Simulation summary

PaCF (C2/m), (001) surface by r2SCAN+rVV10 -> electron work function 2.77 eV
MnFe₂Sn₃ (Cmmm), (221) surface by r2SCAN -> electron work function 4.24 eV
Fe₃AlSi₂ (P4/mmm), (111) surface, no spin by r2SCAN -> electron work function 4.73 eV
Zr3ZnN (Cmcm), (130) surface by r2SCAN -> electron work function 3.71 eV